DFT results

Compound; System; Theory; Remark; Free-surface minus interface segregation energy per solute atom (Rice-Wang, negative = embrittling), with the solute at its as-cleaved surface site [eV]; ΔW_sep (solute at its as-cleaved surface site) [J m⁻²]
Bi at the Σ13 (320)[001] symmetric tilt grain boundary in fcc Cu; one solute atom per 0.69 nm²; DFT (r2SCAN); only its sign was checked against measurements; -1.54; -0.36